Calculated properties

r2SCAN with semicore states gives an O atom (bonded to 3 In at 2.04 to 2.16 Å) in low-density amorphous InGaZnO4 (5.53 g/cm³) (melt-quench model no. 7, without defects) (remark: such values missed their lab check; a learned potential made the glass) a quadrupole coupling C_Q of ¹⁷O of 3.35 MHz.